Calculated properties

According to r2SCAN, tetragonal AsCaRu2Si (I4mm) has a Ca 3d contribution to N(EF) in states per eV per Ca atom of 0.40, a Ru 4d contribution to N(EF) in states per eV per Ru atom of 0.77, a Si 3p contribution to N(EF) in states per eV per Si atom of 0.20, an As 4s contribution to N(EF) in states per eV per As atom of 0.049 and an As 4p contribution to N(EF) in states per eV per As atom of 0.23.